## alpha-quartz SiO2 (P3221, #154), (C_O + B_Si) complex, charge -1, spin 1, about C1 symmetry, nucleus: O with 1 B at 1.47 Å and 1 Si at 1.58 Å, 2.48 Å from the atom with the most spin
HSE06 results
net p spin on the atom (in its PAW sphere): 0.036 electrons

## monoclinic HfO2 (P21/c), Au on Hf's site, charge -2, spin 1/2, about C1 symmetry, nucleus: O with 4 Hf at 2.10 to 2.29 Å, 4.47 Å from the atom with the most spin
HSE06 results
net p spin on the atom (in its PAW sphere): 0.008 electrons